According to r2SCAN, Sn (tin) (Cmcm) (-3% equibiaxial strain in (001)) has a lattice parameter a of 4.502 Å, a lattice parameter b of 12.52 Å, a lattice parameter c of 15.61 Å, a density ρ of 5.378 g/cc, a mean NN distance of 2.777 Å and a shortest Sn–neighbor distance in the first coordination shell of 2.767 Å. Experimentally, unstrained Sn (white tin, I41/amd) has a density of 7.3 g/cm³ (293 K).
According to LDA, the scandium gallium oxide ScGaO$_{3}$ (P6$_{3}$/mmc) (lattice parameters set to ScInO$_{3}$ values) has a m$_{e}$* of 0.24 m_e.
At the PBEsol level, Ba2SnBi5 (I4mm) (on the lattice of Ba2AlBi5) shows a density of states within about 0.2 eV of the Fermi energy of 0.456 states/eV per atom, a G$_{H}$ of 18.90 GPa, a polycrystalline Young's modulus (Hill) of 48.83 GPa, an elastic stiffness constant C$_{11}$ of 81.57 GPa, an elastic stiffness constant C$_{12}$ of 24.71 GPa and an elastic stiffness constant C$_{13}$ of 26.84 GPa.
At the MGGAC level, ordered Mg$_{0.5}$Zn$_{0.5}$GeO$_{2}$ (Pmm2) shows a m$_{e}$* of 0.66 m_e.